Calculated properties

| Crystal | Case | Functional | Remark | Result |
|---|---|---|---|---|
| amorphous mixed oxide of indium, gallium and zinc in the atomic proportions 1:3:2 | Ga atom (with a share of the trapped electrons; neighbours O at 1.86, 1.87 and 1.92 Å; nearest metal Zn at 2.62 Å; 1.54 Å from the defect) at an O vacancy (charge 0; the missing O was bonded to 2 Ga and 1 Zn; nearest metals Ga at 1.5 Å, Ga at 1.5 Å, Zn at 2.0 Å, Ga at 2.9 Å and Zn at 3.5 Å) | r2SCAN meta-GGA | such values missed their lab check; a learned potential made the glass; the sign means little, as η is near 1 | ⁷¹Ga QCC (C_Q) 12.2 MHz; ηQ 0.85 |
| amorphous InGaZnO4 (a-InGaZnO4) | Ga atom (bonded to 5 O; to 6 O without the defect; 2.34 Å from the defect) at an O vacancy holding one H (charge -1; as H on metal; the missing O was bonded to 2 In, 1 Ga and 1 Zn; nearest metals In at 1.8 Å, Zn at 1.9 Å, Ga at 2.3 Å, In at 2.6 Å and Zn at 3.0 Å) | LAK on r²SCAN geometries | such values missed their lab check; a learned potential made the glass; it may ionize in a larger cell; metals trap two of the electrons, and in HSE06 such forms are almost never as stable as charge +1 | ⁷¹Ga QCC (C_Q) 22.5 MHz |
| amorphous Ga-Zn mixed oxide with a molar Ga-to-Zn ratio of 5:1 | Ga atom (bonded to 5 O at 1.84 to 2.03 Å), quenched, defect-free, sample ID 4 | HSE06 on r²SCAN geometries | such values missed their lab check; a learned potential made the glass | ⁷¹Ga QCC (C_Q) -8.9 MHz |
| amorphous Ga-Zn mixed oxide with a molar Ga-to-Zn ratio of 1:2 | Ga atom (bonded to 4 O; 2.37 Å from the defect) at interstitial H (charge -1; as a hydroxyl; nearest metals Ga at 2.4 Å, Zn at 2.4 Å, Zn at 2.5 Å, Zn at 2.6 Å and Zn at 2.7 Å) | LAK on r²SCAN geometries | such values missed their lab check; a learned potential made the glass; metals trap two of the electrons, and in HSE06 such forms are almost never as stable as charge +1 | ⁷¹Ga QCC (C_Q) 18.5 MHz |
| amorphous In-Ga mixed oxide with a molar In-to-Ga ratio of 2:1 | Ga atom (bonded to 5 O; 2.98 Å from the defect) at an O vacancy holding one H (charge -1; as H on metal; the missing O was bonded to 2 In and 1 Ga; nearest metals Ga at 1.9 Å, In at 2.1 Å, In at 2.3 Å, In at 3.2 Å and Ga at 3.3 Å) | LAK on r²SCAN geometries | such values missed their lab check; a learned potential made the glass; metals trap two of the electrons, and in HSE06 such forms are almost never as stable as charge +1 | ⁷¹Ga QCC (C_Q) 9.5 MHz |
| amorphous mixed oxide of indium, gallium and zinc in the atomic proportions 1:4:1 | Ga atom (bonded to 4 O; to 5 O without the defect; 2.97 Å from the defect) at interstitial H (charge +1; as a hydroxyl; nearest metals Ga at 2.4 Å, In at 2.8 Å, Ga at 2.8 Å, Ga at 3.0 Å and In at 3.1 Å) | LAK on r²SCAN geometries | such values missed their lab check; a learned potential made the glass; the sign means little, as η is near 1 | ⁷¹Ga QCC (C_Q) 15.0 MHz |
| amorphous In-Ga oxide (In:Ga = 1:5) | Ga atom (bonded to 4 O; 2.46 Å from the defect) at an O vacancy holding two H (charge +2; as one H on metal and a hydroxyl; the missing O was bonded to 1 In and 2 Ga; nearest metals Ga at 1.8 Å, Ga at 1.9 Å, In at 2.5 Å, Ga at 3.2 Å and Ga at 3.6 Å) | HSE06 on r²SCAN geometries | such values missed their lab check; a learned potential made the glass; the sign means little, as η is near 1 | ⁷¹Ga QCC (C_Q) -16.4 MHz |
| amorphous Ga-Zn mixed oxide with a molar Ga-to-Zn ratio of 2:1 | Ga atom (bonded to 5 O; 3.65 Å from the defect) at an O vacancy holding one H (charge +1; as H on metal; the missing O was bonded to 3 Ga; nearest metals Ga at 1.8 Å, Ga at 1.9 Å, Ga at 2.8 Å, Ga at 3.5 Å and Ga at 3.7 Å) | LAK on r²SCAN geometries | such values missed their lab check; a learned potential made the glass; includes a lasting rearrangement of the glass; the sign means little, as η is near 1 | ⁷¹Ga QCC (C_Q) -16.9 MHz |